First-principles data

1. Cu2ZnSnSe4 (I-42m), +2% biaxial strain in the (110) plane: HISS theoretical band gap 1.08 eV; vs observed: unstrained Cu2ZnSnSe4 (tetragonal, I-4): band gap 1.0 eV
2. Sn3Si6C (Imm2), (001) in-plane biaxial strain of +2%: hybrid DFT (HSE06) theoretical band gap 0.00 eV
3. chalcopyrite CuGaS2, (001) in-plane biaxial strain of +0.75%: GW (G0W0 from HSE06) theoretical band gap 2.10 eV; vs observed: unstrained CuGaS2 (chalcopyrite, I-42d): band gap 2.43 eV (direct)
4. BaPt3 (R-3m), -4.5% uniaxial strain parallel to [11-20]: DFT (r2SCAN) theoretical band gap 0.00 eV